## PbAs (space group P-3m1)
r²SCAN results
remark: doubtful: it includes the strain energy of another functional's geometry
energy relative to the C2/m phase: 145.6 meV atom⁻¹

## triclinic As2Cu3O8 (space group P-1, No. 2), uniaxial strain ε = -0.75% along [100]
HSE06 results
remark: not the ground state
magnetic moment: 0.2 μB per atom